Calculated properties

| compound | space group | case | method | calculated band gap [eV] |
|---|---|---|---|---|
| ScTaCoSi2 | C2/m | at 8 GPa | DFT-HSE06 | 0.0 |
| tetragonal Ba2MnO4 | No. 139 | - | DFT-HSE06 | 1.8 |